Calculated properties

FeGa2Al6 in P-62m
functional: r2SCAN+rVV10
principal plasma energy ratio ħω_p,mid/ħω_p,max: 0.42
integrated solar absorptance A<sub>sol</sub> of an optically flat surface: 33 %
T<sub>vis</sub> (daylight, 10 nm thick film): 6 %
plasmonic quality factor −ε<sub>1</sub>/ε<sub>2</sub> at 633 nm: 0.00
R(633 nm): 67 %
reflectance contrast between polarisations at 633 nm: 5 points

rhombohedral Pd<sub>3</sub>Ge<sub>4</sub> in R-3m, no. 166
functional: r2SCAN+rVV10
principal plasma energy ratio ħω_p,mid/ħω_p,max: 1
integrated solar absorptance A<sub>sol</sub> of an optically flat surface: 32 %
T<sub>vis</sub> (daylight, 10 nm thick film): 25 %
plasmonic quality factor −ε<sub>1</sub>/ε<sub>2</sub> at 633 nm: 0.42
R(633 nm): 59 %
reflectance contrast between polarisations at 633 nm: 18 points

orthorhombic Fe<sub>2</sub>Co<sub>3</sub>Al in Cmmm, no. 65
functional: DFT (r2SCAN)
principal plasma energy ratio ħω_p,mid/ħω_p,max: 0.93
integrated solar absorptance A<sub>sol</sub> of an optically flat surface: 42 %
T<sub>vis</sub> (daylight, 10 nm thick film): 20 %
plasmonic quality factor −ε<sub>1</sub>/ε<sub>2</sub> at 633 nm: 0.00
R(633 nm): 55 %
reflectance contrast between polarisations at 633 nm: 3 points

tetragonal Ti<sub>2</sub>VMo<sub>2</sub> in I4/mmm, no. 139
functional: r2SCAN+rVV10
principal plasma energy ratio ħω_p,mid/ħω_p,max: 1
integrated solar absorptance A<sub>sol</sub> of an optically flat surface: 35 %
T<sub>vis</sub> (daylight, 10 nm thick film): 19 %
plasmonic quality factor −ε<sub>1</sub>/ε<sub>2</sub> at 633 nm: 0.18
R(633 nm): 61 %
reflectance contrast between polarisations at 633 nm: 0 points

orthorhombic BaLaCu<sub>10</sub> in Pmmm, no. 47
functional: DFT (r2SCAN)
principal plasma energy ratio ħω_p,mid/ħω_p,max: 0.63
integrated solar absorptance A<sub>sol</sub> of an optically flat surface: 33 %
T<sub>vis</sub> (daylight, 200 nm thick film): 0.00 %
plasmonic quality factor −ε<sub>1</sub>/ε<sub>2</sub> at 555 nm: 0.32
R(555 nm): 51 %
reflectance contrast between polarisations at 555 nm: 16 points

tetragonal DyCuGa<sub>3</sub> in I-4m2, no. 119
functional: DFT (r2SCAN)
principal plasma energy ratio ħω_p,mid/ħω_p,max: 1
integrated solar absorptance A<sub>sol</sub> of an optically flat surface: 43 %
T<sub>vis</sub> (daylight, 10 nm thick film): 22 %
plasmonic quality factor −ε<sub>1</sub>/ε<sub>2</sub> at 300 nm: 0.31
R(300 nm): 54 %
reflectance contrast between polarisations at 300 nm: 4 points

Ti2VTe4 in C2/m
functional: r2SCAN+rVV10
remark: only rough, in a semimetal
principal plasma energy ratio ħω_p,mid/ħω_p,max: 0.88

Pd5AgP in P4/mmm
functional: DFT (r2SCAN)
principal plasma energy ratio ħω_p,mid/ħω_p,max: 1
integrated solar absorptance A<sub>sol</sub> of an optically flat surface: 38 %
T<sub>vis</sub> (daylight, 10 nm thick film): 27 %
plasmonic quality factor −ε<sub>1</sub>/ε<sub>2</sub> at 633 nm: 0.26
R(633 nm): 57 %
reflectance contrast between polarisations at 633 nm: 10 points

orthorhombic ScSi<sub>2</sub> in Cmmm, no. 65
functional: DFT (r2SCAN)
principal plasma energy ratio ħω_p,mid/ħω_p,max: 0.92
integrated solar absorptance A<sub>sol</sub> of an optically flat surface: 38 %
T<sub>vis</sub> (daylight, 10 nm thick film): 19 %
plasmonic quality factor −ε<sub>1</sub>/ε<sub>2</sub> at 633 nm: 0.19
R(633 nm): 61 %
reflectance contrast between polarisations at 633 nm: 13 points

Pd21Ge8 in I41/a
functional: r2SCAN+rVV10
principal plasma energy ratio ħω_p,mid/ħω_p,max: 1
integrated solar absorptance A<sub>sol</sub> of an optically flat surface: 39 %
T<sub>vis</sub> (daylight, 10 nm thick film): 24 %
plasmonic quality factor −ε<sub>1</sub>/ε<sub>2</sub> at 633 nm: 0.26
R(633 nm): 60 %
reflectance contrast between polarisations at 633 nm: 2 points

Nb3Mo3Al2 in R32
functional: DFT (r2SCAN)
principal plasma energy ratio ħω_p,mid/ħω_p,max: 0.97
integrated solar absorptance A<sub>sol</sub> of an optically flat surface: 38 %
T<sub>vis</sub> (daylight, 200 nm thick film): 0.00 %
plasmonic quality factor −ε<sub>1</sub>/ε<sub>2</sub> at 555 nm: 0.00
R(555 nm): 55 %
reflectance contrast between polarisations at 555 nm: 1 points

TiW3N4 in Pm-3m
functional: DFT (r2SCAN)
principal plasma energy ratio ħω_p,mid/ħω_p,max: 1
integrated solar absorptance A<sub>sol</sub> of an optically flat surface: 10 %
T<sub>vis</sub> (daylight, 10 nm thick film): 26 %
plasmonic quality factor −ε<sub>1</sub>/ε<sub>2</sub> at 633 nm: 3.98
R(633 nm): 92 %
reflectance contrast between polarisations at 633 nm: 0 points

Sc3Co2Ge3 in Cmcm
functional: DFT (r2SCAN)
principal plasma energy ratio ħω_p,mid/ħω_p,max: 0.44
integrated solar absorptance A<sub>sol</sub> of an optically flat surface: 49 %
T<sub>vis</sub> (daylight, 10 nm thick film): 30 %
plasmonic quality factor −ε<sub>1</sub>/ε<sub>2</sub> at 633 nm: 0.00
R(633 nm): 49 %
reflectance contrast between polarisations at 633 nm: 3 points

trigonal Bi<sub>2</sub>Ga<sub>2</sub>Se<sub>5</sub> in P-3m1, no. 164
functional: r2SCAN+rVV10
remark: only rough, in a semimetal
principal plasma energy ratio ħω_p,mid/ħω_p,max: 1

orthorhombic Pr<sub>3</sub>RuGe<sub>2</sub> in Pnma, no. 62
functional: DFT (r2SCAN)
principal plasma energy ratio ħω_p,mid/ħω_p,max: 0.48
integrated solar absorptance A<sub>sol</sub> of an optically flat surface: 46 %
T<sub>vis</sub> (daylight, 10 nm thick film): 28 %
plasmonic quality factor −ε<sub>1</sub>/ε<sub>2</sub> at 633 nm: 0.00
R(633 nm): 53 %
reflectance contrast between polarisations at 633 nm: 5 points

hexagonal Ba<sub>2</sub>Au<sub>7</sub>In<sub>12</sub> in P-6, no. 174
functional: DFT (r2SCAN)
principal plasma energy ratio ħω_p,mid/ħω_p,max: 0.67
integrated solar absorptance A<sub>sol</sub> of an optically flat surface: 25 %
T<sub>vis</sub> (daylight, 10 nm thick film): 22 %
plasmonic quality factor −ε<sub>1</sub>/ε<sub>2</sub> at 633 nm: 0.89
R(633 nm): 73 %
reflectance contrast between polarisations at 633 nm: 0 points

orthorhombic BeB<sub>2</sub> in Cmcm, no. 63
functional: DFT (r2SCAN)
principal plasma energy ratio ħω_p,mid/ħω_p,max: 0.69
integrated solar absorptance A<sub>sol</sub> of an optically flat surface: 54 %
T<sub>vis</sub> (daylight, 10 nm thick film): 46 %
plasmonic quality factor −ε<sub>1</sub>/ε<sub>2</sub> at 633 nm: 0.00
R(633 nm): 37 %
reflectance contrast between polarisations at 633 nm: 21 points

tetragonal Sr<sub>2</sub>Nb<sub>5</sub>O<sub>9</sub> in P4/mmm, no. 123
functional: DFT (r2SCAN)
principal plasma energy ratio ħω_p,mid/ħω_p,max: 1
integrated solar absorptance A<sub>sol</sub> of an optically flat surface: 61 %
T<sub>vis</sub> (daylight, 10 nm thick film): 50 %
plasmonic quality factor −ε<sub>1</sub>/ε<sub>2</sub> at 633 nm: 0.00
R(633 nm): 32 %
reflectance contrast between polarisations at 633 nm: 13 points

cubic Ti<sub>7</sub>TaC<sub>8</sub> in Fm-3m, no. 225
functional: DFT (r2SCAN)
principal plasma energy ratio ħω_p,mid/ħω_p,max: 1
integrated solar absorptance A<sub>sol</sub> of an optically flat surface: 51 %
T<sub>vis</sub> (daylight, 10 nm thick film): 26 %
plasmonic quality factor −ε<sub>1</sub>/ε<sub>2</sub> at 633 nm: 0.00
R(633 nm): 46 %
reflectance contrast between polarisations at 633 nm: 0 points

La2NiZn in P21/m
functional: r2SCAN+rVV10
principal plasma energy ratio ħω_p,mid/ħω_p,max: 0.98
integrated solar absorptance A<sub>sol</sub> of an optically flat surface: 38 %
T<sub>vis</sub> (daylight, 10 nm thick film): 25 %
plasmonic quality factor −ε<sub>1</sub>/ε<sub>2</sub> at 633 nm: 0.30
R(633 nm): 58 %
reflectance contrast between polarisations at 633 nm: 8 points

orthorhombic Sc<sub>5</sub>Pt<sub>4</sub>Ge<sub>6</sub> in Immm, no. 71
functional: DFT (r2SCAN)
principal plasma energy ratio ħω_p,mid/ħω_p,max: 0.71
integrated solar absorptance A<sub>sol</sub> of an optically flat surface: 51 %
T<sub>vis</sub> (daylight, 200 nm thick film): 0.00 %
plasmonic quality factor −ε<sub>1</sub>/ε<sub>2</sub> at 555 nm: 0.00
R(555 nm): 49 %
reflectance contrast between polarisations at 555 nm: 11 points

tetragonal Y<sub>3</sub>Ge<sub>2</sub> in P4/mbm, no. 127
functional: DFT (r2SCAN)
principal plasma energy ratio ħω_p,mid/ħω_p,max: 1
integrated solar absorptance A<sub>sol</sub> of an optically flat surface: 53 %
T<sub>vis</sub> (daylight, 10 nm thick film): 29 %
plasmonic quality factor −ε<sub>1</sub>/ε<sub>2</sub> at 633 nm: 0.00
R(633 nm): 46 %
reflectance contrast between polarisations at 633 nm: 0 points

tetragonal FeNi<sub>8</sub> in I4/mmm, no. 139
functional: DFT (r2SCAN)
principal plasma energy ratio ħω_p,mid/ħω_p,max: 1
integrated solar absorptance A<sub>sol</sub> of an optically flat surface: 29 %
T<sub>vis</sub> (daylight, 200 nm thick film): 0.00 %
plasmonic quality factor −ε<sub>1</sub>/ε<sub>2</sub> at 555 nm: 0.56
R(555 nm): 68 %
reflectance contrast between polarisations at 555 nm: 0 points

orthorhombic Ni<sub>2</sub>BiS in Pmma, no. 51
functional: DFT (r2SCAN)
principal plasma energy ratio ħω_p,mid/ħω_p,max: 0.52
integrated solar absorptance A<sub>sol</sub> of an optically flat surface: 53 %
T<sub>vis</sub> (daylight, 200 nm thick film): 0.00 %
plasmonic quality factor −ε<sub>1</sub>/ε<sub>2</sub> at 555 nm: 0.00
R(555 nm): 44 %
reflectance contrast between polarisations at 555 nm: 19 points

HgSb2 in I4122
functional: r2SCAN+rVV10
principal plasma energy ratio ħω_p,mid/ħω_p,max: 0.82
integrated solar absorptance A<sub>sol</sub> of an optically flat surface: 45 %
T<sub>vis</sub> (daylight, 10 nm thick film): 18 %
plasmonic quality factor −ε<sub>1</sub>/ε<sub>2</sub> at 532 nm: 0.00
R(532 nm): 56 %
reflectance contrast between polarisations at 532 nm: 13 points

Fe5Co6Ge in Immm
functional: DFT (r2SCAN)
principal plasma energy ratio ħω_p,mid/ħω_p,max: 0.96
integrated solar absorptance A<sub>sol</sub> of an optically flat surface: 39 %
T<sub>vis</sub> (daylight, 200 nm thick film): 0.00 %
plasmonic quality factor −ε<sub>1</sub>/ε<sub>2</sub> at 555 nm: 0.01
R(555 nm): 54 %
reflectance contrast between polarisations at 555 nm: 2 points

hexagonal ScPtSn in P-62c, no. 190
functional: DFT (r2SCAN)
principal plasma energy ratio ħω_p,mid/ħω_p,max: 0.49
integrated solar absorptance A<sub>sol</sub> of an optically flat surface: 47 %
T<sub>vis</sub> (daylight, 10 nm thick film): 19 %
plasmonic quality factor −ε<sub>1</sub>/ε<sub>2</sub> at 633 nm: 0.00
R(633 nm): 52 %
reflectance contrast between polarisations at 633 nm: 1 points

Zr21S8 in I4/m
functional: DFT (r2SCAN)
principal plasma energy ratio ħω_p,mid/ħω_p,max: 0.39
integrated solar absorptance A<sub>sol</sub> of an optically flat surface: 44 %
T<sub>vis</sub> (daylight, 10 nm thick film): 26 %
plasmonic quality factor −ε<sub>1</sub>/ε<sub>2</sub> at 633 nm: 0.00
R(633 nm): 53 %
reflectance contrast between polarisations at 633 nm: 2 points

Ta4Fe4Si7 in I4/mmm
functional: DFT (r2SCAN)
principal plasma energy ratio ħω_p,mid/ħω_p,max: 0.84
integrated solar absorptance A<sub>sol</sub> of an optically flat surface: 45 %
T<sub>vis</sub> (daylight, 200 nm thick film): 0.00 %
plasmonic quality factor −ε<sub>1</sub>/ε<sub>2</sub> at 555 nm: 0.00
R(555 nm): 50 %
reflectance contrast between polarisations at 555 nm: 1 points

orthorhombic LaPd<sub>6</sub>Cu<sub>6</sub> in Immm, no. 71
functional: DFT (r2SCAN)
principal plasma energy ratio ħω_p,mid/ħω_p,max: 0.87
integrated solar absorptance A<sub>sol</sub> of an optically flat surface: 39 %
T<sub>vis</sub> (daylight, 10 nm thick film): 26 %
plasmonic quality factor −ε<sub>1</sub>/ε<sub>2</sub> at 633 nm: 0.24
R(633 nm): 58 %
reflectance contrast between polarisations at 633 nm: 5 points

Hf2NbMn3 in Amm2
functional: DFT (r2SCAN)
principal plasma energy ratio ħω_p,mid/ħω_p,max: 0.86
integrated solar absorptance A<sub>sol</sub> of an optically flat surface: 39 %
T<sub>vis</sub> (daylight, 10 nm thick film): 19 %
plasmonic quality factor −ε<sub>1</sub>/ε<sub>2</sub> at 633 nm: 0.09
R(633 nm): 60 %
reflectance contrast between polarisations at 633 nm: 3 points

orthorhombic MnNiAs in Pnma, no. 62
functional: DFT (r2SCAN)
principal plasma energy ratio ħω_p,mid/ħω_p,max: 0.78
integrated solar absorptance A<sub>sol</sub> of an optically flat surface: 46 %
T<sub>vis</sub> (daylight, 10 nm thick film): 26.6 %
plasmonic quality factor −ε<sub>1</sub>/ε<sub>2</sub> at 555 nm: 0.00
R(555 nm): 49 %
reflectance contrast between polarisations at 555 nm: 6 points